Formula	Space group	Theory	Heat of formation [eV per atom]
Pb2CrOsO6	R-3	r2SCAN+rVV10	-1.6